{"formula": "KLiCdSe₂", "sg": "P3m1", "xc": "TM", "remark": "doubtful: the cell isn't fully relaxed", "calculated bandgap [eV]": 1.34}
{"formula": "BeCdGeS₃O", "sg": "P1", "case": "(010) biaxial strain, ε = -2%", "xc": "r²SCAN", "low-frequency dielectric constant": 9.5}
{"formula": "TiRuAl₂", "sg": "Fm-3m", "case": "at the lattice parameters of TiAgAl₂", "xc": "PBEsol", "N(E) within ~0.2 eV of E_F [states/eV per atom]": 1.173, "average Fermi velocity [10⁵ m/s]": 2.299, "spin polarization P close to the Fermi level [%]": 56.05, "largest single-site spin moment (m_max) [μ_B]": 0.391}
{"formula": "TiNbCN", "sg": "P-3m1", "xc": "PET-MAD-S 1.6 (machine-learned potential)", "remark": "without LO-TO splitting", "ω_max(Γ) [cm^-1]": 682}
{"formula": "Hf₂ZnN", "sg": "R-3m", "xc": "HSE06", "calculated bandgap [eV]": 0.00}
{"formula": "ZnHg₂SeTe₂", "sg": "P3m1", "xc": "PET-OMat-S (machine-learned potential)", "bulk modulus K [GPa]": 38}
{"formula": "ordered ScClI₁.₅Br₀.₅", "sg": "P1", "xc": "HSE06+D3(BJ)", "remark": "without LO-TO splitting", "ω_max(Γ) [cm^-1]": 320}
{"formula": "NaHS", "sg": "P21/m", "xc": "HSE06", "atomic volume [Å³/atom]": 17.3}
{"formula": "Ga₅In₂As₄Sb₃", "sg": "R3m", "xc": "r2SCAN+D4+SOC", "atomic volume [Å³/atom]": 26.7}
{"formula": "AgNi₂Ga", "sg": "P4/mmm", "xc": "HSEsol", "remark": "without LO-TO splitting", "ω_max(Γ) [cm^-1]": 263}
{"formula": "ordered In₀.₅Ga₀.₂₅Al₀.₂₅N", "sg": "R3m", "xc": "HSE06", "calculated bandgap [eV]": 1.63}
{"formula": "ordered In₀.₇₅Ga₀.₂₅Se", "sg": "R3m", "xc": "r2SCAN+D3(BJ)", "electron effective mass [m₀]": 0.12}